Calculated properties

r2SCAN meta-GGA predicts that TaNb3N4O4 [Cm, monoclinic] has a theoretical density of 5.939 g/cm³, an average nearest-neighbor distance of 1.936 Å, a cell parameter a of 13.06 Å, a b-axis length of 3.854 Å, a c-axis lattice parameter of 6.763 Å and a β angle of the conventional unit cell of 107.8 deg. r2SCAN meta-GGA gives Ta3TiPt2Al6 [P3m1, trigonal] a theoretical density of 10.26 g/cm³, an average nearest-neighbor distance of 2.632 Å, a cell parameter a of 5.159 Å, a c-axis lattice parameter of 8.021 Å, an average distance d_avg from Ta to the 16 nearest atoms of 3.007 Å and an average distance d_avg from Ti to the 16 nearest atoms of 3.009 Å. r2SCAN meta-GGA gives Nb3V5Pd [Imm2, orthorhombic] a theoretical density of 7.821 g/cm³, an average nearest-neighbor distance of 2.630 Å, a cell parameter a of 3.174 Å, a b-axis length of 9.182 Å, a c-axis lattice parameter of 9.323 Å and an average distance d_avg from Nb to the 8 nearest atoms of 2.734 Å. r2SCAN meta-GGA gives YAuGe [Cmcm] a theoretical density of 9.303 g/cm³, an average nearest-neighbor distance of 2.737 Å and an average distance d_avg from Y to the 12 nearest atoms of 3.180 Å. HSE06 hybrid DFT predicts that Sr3La4O9 [R3] has a theoretical density of 5.392 g/cm³, an average nearest-neighbor distance of 2.356 Å, a cell parameter a of 6.187 Å, a c-axis lattice parameter of 26.82 Å and an average distance d_avg from Sr to the 3 nearest atoms of 2.471 Å. DFT (PBEsol) gives Li6TaNbO8 [P-1, triclinic] a theoretical density of 4.979 g/cm³, an average nearest-neighbor distance of 1.986 Å, a cell parameter a of 5.123 Å, a b-axis length of 5.933 Å, a c-axis lattice parameter of 5.933 Å and an average distance d_avg from Ta to the 6 nearest atoms of 1.996 Å. r2SCAN meta-GGA predicts that Ag3Br3Cl2 [Cm, monoclinic] has a theoretical density of 4.952 g/cm³, an average nearest-neighbor distance of 2.531 Å, a cell parameter a of 11.58 Å, a b-axis length of 6.264 Å, a c-axis lattice parameter of 8.224 Å and a β angle of the conventional unit cell of 134.5 deg. r2SCAN meta-GGA predicts that MgTiOs2 [Cmmm, orthorhombic] has a theoretical density of 12.68 g/cm³, an average nearest-neighbor distance of 2.656 Å and an average distance d_avg from Ti to the 8 nearest atoms of 2.633 Å. r2SCAN+rVV10 predicts that GeAsF5 [P1, triclinic] has a theoretical density of 3.821 g/cm³, an average nearest-neighbor distance of 1.824 Å, a b-axis length of 6.550 Å, a c-axis lattice parameter of 7.261 Å and an average distance d_avg from As to the 5 nearest atoms of 2.071 Å. r2SCAN meta-GGA predicts that Ta3NbIr8 [P1, triclinic] has a theoretical density of 19.55 g/cm³, an average nearest-neighbor distance of 2.720 Å, a cell parameter a of 4.812 Å, a b-axis length of 6.352 Å, a c-axis lattice parameter of 6.799 Å and an average distance d_avg from Ta to the 12 nearest atoms of 2.810 Å. r2SCAN meta-GGA gives BaCaIrZn6 [P3m1, trigonal] a theoretical density of 7.084 g/cm³, an average nearest-neighbor distance of 2.709 Å, a cell parameter a of 5.991 Å, a c-axis lattice parameter of 5.746 Å, an average distance d_avg from Ca to the 18 nearest atoms of 3.395 Å and an average distance d_avg from Ba to the 18 nearest atoms of 3.436 Å. DFT (PBEsol) predicts that Pt4CuAg [I-4m2] has a theoretical density of 16.16 g/cm³, an average nearest-neighbor distance of 2.729 Å, an average distance d_avg from Ag to the 16 nearest atoms of 3.066 Å and an average distance d_avg from Cu to the 16 nearest atoms of 3.065 Å.